compound  space group  case  functional  remark  result
4H-SiC  P63mc  P on Si's site next to interstitial H, 4H polytype, charge +1, spin 1/2, on the hexagonal site of Si, about C3v symmetry, nucleus: P with 1 H at 1.75 Å and 3 C at 1.77 Å, part of the defect and with the most spin  HSE  this charge is never the stable one  net spin within the atom's Voronoi cell 0.408 electrons; s-projected spin magnetization within the atom's PAW sphere 0.025 electrons; PAW-sphere p spin population of the atom 0.281 electrons; d-orbital spin population in the atom's PAW sphere 0.009 electrons
zincblende SiGe  -  nearest-neighbor P_Si–Va_Si pair, an ordered alloy, charge 0, spin 1/2, about C1 symmetry, nucleus: Si with 4 Ge at 2.40 to 2.41 Å, 2.41 Å from the atom with the most spin  HSE  the ground state is unsure  net spin within the atom's Voronoi cell 0.049 electrons; s-projected spin magnetization within the atom's PAW sphere 0.002 electrons; PAW-sphere p spin population of the atom 0.012 electrons; d-orbital spin population in the atom's PAW sphere 0.003 electrons
diamond cubic Si  -  nearest-neighbor S_Si–Va_Si pair, charge +1, spin 1/2, about Cs symmetry, nucleus: Si with 4 Si at 2.35 to 2.36 Å, 5.92 Å from the atom with the most spin, mean of 2 alike  HSE  -  net spin within the atom's Voronoi cell 0.016 electrons; s-projected spin magnetization within the atom's PAW sphere 0.001 electrons; PAW-sphere p spin population of the atom 0.006 electrons
alpha-quartz SiO2  -  nearest-neighbor Ga_Si–N_O pair, charge +1, spin 1/2, about C1 symmetry, nucleus: Si with 3 O at 1.59 to 1.63 Å and 1 N at 1.82 Å, 1.82 Å from the atom with the most spin  HSE  -  net spin within the atom's Voronoi cell 0.008 electrons; s-projected spin magnetization within the atom's PAW sphere -0.002 electrons; PAW-sphere p spin population of the atom -0.004 electrons; d-orbital spin population in the atom's PAW sphere 0.004 electrons
zinc-blende InP  F-43m  vacancy of In next to a vacancy of P, charge -1, spin 1/2, about C3v symmetry, nucleus: P with 3 In at 2.51 to 2.53 Å, 4.83 Å from the atom with the most spin, mean of 3 alike  r2SCAN on HSE06 geometries  this charge is never the stable one  net spin within the atom's Voronoi cell 0.006 electrons
monoclinic HfO2  -  nearest-neighbor N_O–Va_O pair, charge 0, spin 1/2, on the O site with 4 Hf at a mean 2.20 Å and the O site with 3 Hf at a mean 2.08 Å, about C1 symmetry, nucleus: Hf with 6 O at 2.03 to 2.23 Å, with the most spin  HSE  -  net spin within the atom's Voronoi cell 0.288 electrons; s-projected spin magnetization within the atom's PAW sphere 0.005 electrons; PAW-sphere p spin population of the atom 0.009 electrons; d-orbital spin population in the atom's PAW sphere 0.114 electrons
beta-Si3N4  -  P_Si, charge -2, spin 1/2, about C1 symmetry, nucleus: Si with 4 N at 1.73 to 1.74 Å, 5.55 Å from the atom with the most spin  DD-PBE0 on HSE06 geometries  this charge is never the stable one  net spin within the atom's Voronoi cell 0.001 electrons
HfZrO4  Pc  La on Hf's site, polar orthorhombic phase, Hf and Zr in alternate (001) planes, charge 0, spin 1/2, about C1 symmetry, nucleus: Hf with 7 O at 2.02 to 2.23 Å, 2.2 Å from the atom with the most spin  DD-PBE0 on HSE06 geometries  a lower, rearranged state exists; the defect's images may have set the spin's place  net spin within the atom's Voronoi cell -0.017 electrons
sinoite (Si2N2O)  -  Sb_Si, charge 0, spin 1/2, about C1 symmetry, nucleus: Si with 1 O at 1.60 Å and 3 N at 1.69 to 1.75 Å, 3.07 Å from the atom with the most spin  r2SCAN on HSE06 geometries  -  net spin within the atom's Voronoi cell 0.009 electrons
α-Al2O3  R-3c  W_i, charge +1, spin 1/2, about Ci symmetry, nucleus: Al with 6 O at 1.83 to 1.98 Å, 3.68 Å from the atom with the most spin, mean of 2 alike  r2SCAN on HSE06 geometries  -  net spin within the atom's Voronoi cell 0.002 electrons